Calculations on Hf2NbO6 [P-3m1] (uniaxially strained by -0.75% along [1-100]) with PET-OMAD-S (machine-learned potential) yield a strain energy Es of 0.393 meV per atom and an applied uniaxial stress (σ > 0 for tension) of -1.671 GPa.